Calculated properties

Br_O in NiAs-type barium monoxide (4.17% Br) was studied in PBEsol, where its calculated widest gap near the Fermi level equals 2.441 eV and its calculated gap between filled and empty levels equals 0.000 eV. As measured, undoped BaO (rocksalt, Fm-3m) has a band gap of 4.0 eV. The (110) surface of La2NSeF in C2/m (11.4 Å film) was studied in HSE06, where its electron affinity equals 2.14 eV. RuPt7Al8 in Pm-3m was studied in PET-OMat-S (machine-learned potential), where its volume equals 14.5 Å³ per atom. BiAs3S6 in P21/m was studied in PET-OMAD-S+D3(BJ) (machine-learned potential), where its volume equals 20.3 Å³ per atom. Within PBEsol+DMFT, Cs2CuMnI3Cl3 in Fmm2 (remark: doubtful: differences from other cells or methods may come from unequal k-meshes, smearings or other settings) is found to have a largest lasting moment of a d shell in the paramagnet of 4.764 μB and a largest instantaneous moment of a d shell of 4.790 μB. V_Ge^0 (site 1 of 6) in ordered Sn0.5Ge0.5 in P3m1 (36-atom cell) was studied in PBEsol, where its mean outward shift of the defect site's first shell of neighbours equals -0.484 Å and its largest shift of a host atom equals 1.890 Å. Zr_Ta (next to 8 Co and 4 Ru) in Ta2Ru3Co3 in P-4m2 (1 in 8) was studied in EV93, where its density of states within about 0.4 eV of the Fermi level equals 1.155 states/eV per atom. Within r2SCAN, Ti_Ga in zincblende gallium(III) arsenide (1 in 16) is found to have a calculated widest gap near the Fermi level of 0.727 eV and a calculated gap between filled and empty levels of 0.000 eV. As measured, undoped GaAs (zincblende, F-43m) has a band gap of 1.4 eV. ordered In0.5Ga0.5As in I-42m was studied in rev-vdW-DF2, where its calculated gap between filled and empty levels equals 0.000 eV. Within PBEsol, the (001) surface of tin(II) sulfide (SnS) in P4/nmm (17.2 Å film) is found to have an ionization energy of 4.30 eV. In the lab, SnS (Pnma) shows an ionisation energy of 4.71 eV (single crystal, 300 K, XPS). Ti9Ge2Te16 in C2/m (middle pair) was studied in r2SCAN+rVV10, where its density of states within about 0.4 eV of the Fermi level equals 0.472 states/eV per atom and its interaction energy of the pair (negative for attraction) equals 0.090 eV. Within HSE06, V_Zr^0 in HfZrIr4Zn2 in P4/mmm (32-atom cell, from the pure elements) (remark: doubtful: it includes the strain energy of another functional's geometry) is found to have a formation energy of 6.03 eV. Within PET-MAD-S 1.6 (machine-learned potential), Mo5Al3 (001) in I4/mcm (4.4 Å film) is found to have a surface energy of 2.32 J/m². B2NP (100) in Pmn21 (4.3 Å film) was studied in HISS, where its calculated smallest direct gap equals 2.176 eV. Within LDA, the (0001) surface of IrAl3 in P63/mmc (15.5 Å film) is found to have a work function of 3.88 eV. A neutral Ni vacancy (next to 4 Co, 2 Cu and 6 Ni) in CoNi4Cu3 in P2/m (32-atom cell) was studied in HSE06 (remark: doubtful: the cells may be in different spin or electronic states, so their differences needn't come from the stated change), where its spin polarisation near the Fermi level equals -14.21 % and its net spin moment of the cell equals 19.64 μB.